Simulation summary

ordered MgZr0.5Ti0.5(1 1 0) surface (#99), 10.5-Å-thick slab by HSE06 hybrid DFT => density of states N(E) averaged over approximately EF ± 0.2 eV 0.819 states/eV per atom
MgSc2O (R3m), (11-20) surface, 9.6 Å film by v2-sregTM => density of states N(E) averaged over approximately EF ± 0.2 eV 0.940 states/eV per atom
Pd3Ag8(0 0 1) surface (#12), 9.8-Å-thick slab by r2SCAN meta-GGA => density of states N(E) averaged over approximately EF ± 0.2 eV 0.281 states/eV per atom
ZrIrSi, (100)-oriented slab, film thickness ~13 Å by HSE06 hybrid DFT => density of states N(E) averaged over approximately EF ± 0.2 eV 0.491 states/eV per atom